First-principles data

| Formula | Symmetry | Method | Colour CIELAB (L*) | Colour CIELAB (a*) | Colour CIELAB (b*) | Colour CIELAB (C*) |
|---|---|---|---|---|---|---|
| Nb6Mn5Ru | Immm | r2SCAN | 84 | -1 | 2 | 2 |
| Sc4Zr | I4/m, tetragonal | r2SCAN | 78 | -1 | 5 | 5 |
| Zr2FeCo3 | R-3m, rhombohedral | r2SCAN | 81 | -2 | 2 | 2 |
| Ba4YBi3O12 | Im-3m, cubic | r2SCAN | 47 | -4 | -1 | 4 |
| RhPd2Sb6 | P-31m, trigonal | r2SCAN | 83 | 0.00 | -1 | 1 |
| Sr2Ir3Sn | R-3m, rhombohedral | r2SCAN | 84 | 0.00 | 7 | 7 |
| Ni9Cu2Zn | P4/mmm, tetragonal | r2SCAN | 84 | 1 | 5 | 5 |
| CdSnSbAs | R3m, rhombohedral | r²SCAN+rVV10 | 67 | 3 | -6 | 6 |
| BaIn3Bi4 | C2/m, monoclinic | r²SCAN+rVV10 | 85 | 1 | 1 | 2 |
| Ni2IrPd | R-3m, rhombohedral | r2SCAN | 88 | 0.00 | 5 | 5 |
| InSn2 | I4/mmm | r2SCAN | 95 | -1 | 0.00 | 1 |
| SrMgPtAg | R3m, rhombohedral | r2SCAN | 80 | 0.00 | 14 | 14 |